When a C atom (in a molecule with no bond to the surface; bonded to 3 H and C; one of 3 alike) of intact adsorbed GaEt3 on SiO₂ (amorphous, Si-CH₃ coverage 4.1 nm⁻²) (adsorption density 0.69 nm⁻²) is calculated with r2SCAN ΔSCF on r2SCAN+rVV10 geometries (remark: not checked against measurements; one small patch, and a learned potential made the glass), the BE(C 1s) − BE(C 1s of C bonded to 3 H and C in gaseous GaEt3) is -1.18 eV, the initial-state part of the C 1s shift (relative to C bonded to 3 H and C in gaseous GaEt3) is -0.49 eV and the final-state (screening) part of the C 1s shift (relative to C bonded to 3 H and C in gaseous GaEt3) is -0.69 eV.